Calculated properties

formula, symmetry, method, remark, mixing enthalpy with respect to Pmm2 Zn4Se3Te and Pmm2 Zn4S3Te [meV/atom]
Zn4SeS2Te, Pmm2, HSE06 hybrid DFT, doubtful: it includes the strain energy of another functional's geometry, 6.978